formula; case; method; average interatomic distance in the bonds that stretch [angstrom]; longitudinal interatomic force constant (Cartesian IFC) of the bond [eV/Å²]; relative weight of the specified vibration in the band [%]
(101) surface of α-cristobalite SiO2 with 4.9 Q³ silanols/nm²; "band of the Si-O stretch of O bonded to Mo and Si (mixed with the Mo-O stretch of O bonded to Mo and Si; one mode per cell) at the reacting site before the step O-MoCl3(OH)* + H2O → O-MoCl2(OH)2* + HCl (earlier: MoCl5 binds at O-H and loses Cl as HCl, then H2O replaces the grafted group's Cl with OH, releasing HCl), 1.6 nm² surface cell"; r2SCAN+rVV10; 1.665; 14.8; 48